orthorhombic Nb$_{3}$N$_{2}$O$_{3}$ [Cmc2$_{1}$]
functional: PBEsol
formation energy: -1.85 eV/atom

AgTe3 [Im-3m]
functional: PBEsol
formation energy: -0.02 eV/atom